Calculated properties

| Compound | Space group | Method | Remark | Result |
|---|---|---|---|---|
| trigonal ordered AlTe0.5Se0.5 | P-3m1, no. 164 | rev-vdW-DF2 | - | V/N 28 Å3/atom |
| orthorhombic Tl2Pd3Se4 | Fmmm, no. 69 | hybrid DFT (HSE06) | doubtful: it includes the strain energy of another functional's geometry | formation energy per atom -0.5 eV per atom |